| Compound | Space group | Case | Functional | Result |
|---|---|---|---|---|
| (010) CuTiGe surface | Pnma | 5.7 Å film | DFT-LDA | density of electronic states g(E) within roughly 0.2 eV on either side of the Fermi level 0.806 states/eV per atom |
| Cr2Te2BrI | Pmm2 | sheet, 1 layer | HSE06+D3(BJ) | density of electronic states g(E) within roughly 0.2 eV on either side of the Fermi level 0.115 states/eV per atom; spin polarization P close to the Fermi level 75.14 %; largest atomic spin magnetic moment 3.334 μ_B |